First-principles data

strontium disulfide (space group I4/mcm, #140) was studied in r²SCAN+rVV10, where its electron mass in the lightest direction equals 0.43 mₑ, its electron mass in the heaviest direction equals 1.73 mₑ, its electrons' distance to the next band at their edge equals 0.73 eV, its electrons' least distance to the next band, among the states near their edge equals 0.55 eV, its distance from the electrons' edge to the other spin's equals 0.00 eV and its hole mass in the lightest direction equals 0.39 mₑ. The (011) surface of CaLaAuSi3 (space group Fmmm) was studied in r2SCAN meta-GGA, where its surface energy equals 1.16 J/m2. Within r2SCAN meta-GGA, the (21-30) surface of NiAs-type IrSn (space group P63/mmc) is found to have a surface energy of 1.56 J/m2. Bi3NbO7 (space group C2221, #20) was studied in HSE06 hybrid DFT, where its magnetic moment equals 0.00 μB/atom. La3AsO (space group Pm-3m, #221) was studied in r²SCAN+rVV10, where its calculated band gap equals 0.00 eV. Within TASK, TiSnO4 (space group I41md, #109) is found to have a calculated excess of the least direct gap over the band gap in TASK of 0.00 eV. Within r2SCAN meta-GGA, ZrNi4In (space group F-43m, #216) is found to have a largest atomic moment of 0.08 μB, a magnetisation of 0.03 T and a size of the spin polarisation at Fermi level of 19 %. the InAlN2(010) surface (space group Pmc21, #26) was studied in the study of adsorption in HSE06+D4 (starting from r²SCAN's structures), where its adsorption energy of H by HSE06+D4 equals -1.41 eV. A substitutional fluorine impurity at the oxygen site (F(O)) in Sr2HfO4 (space group P42/ncm, #138) was studied in r²SCAN, against HSE06's band edges, where its defect's donor level, below the conduction-band bottom equals 0.06 eV and its defect's deepest level, from the nearer band edge equals 0.06 eV. Within the study of doping limits (r²SCAN+rVV10, against HSE06's band edges), Ba3As4 (space group Fdd2) is found to have a n-type doping limit below the conduction-band bottom of -0.44 eV, a p-type doping limit above the valence-band top of -0.28 eV and a higher doping limit of -0.28 eV. A neutral oxygen vacancy defect (v(O)) in SrTiSi2O7 (space group Cmcm, #63) was studied in r2SCAN meta-GGA, where its change of the net moment by a vacancy equals 0.00 μB. Within r2SCAN meta-GGA, ZrMoO4 (space group P-1) is found to have a magnetic moment of 0.00 μB/atom. the pyrochlore Ca2Ir2O7(211) surface was studied in r²SCAN+rVV10, where its surface energy equals 1.74 J/m2. Ir2SbO6 (space group C2/m, #12) was studied in r²SCAN+rVV10, where its shear modulus equals 113 GPa and its Young's modulus equals 291 GPa. BiInS2 (space group P21/m) was studied in r²SCAN+rVV10, where its formation energy equals -0.56 eV/atom. Zr4C3N (space group R-3m, #166) was studied in r2SCAN meta-GGA, where its surface energy of the lowest termination of the easiest face equals 1.65 J/m² and its work function of the lowest termination of the easiest face equals 3.28 eV.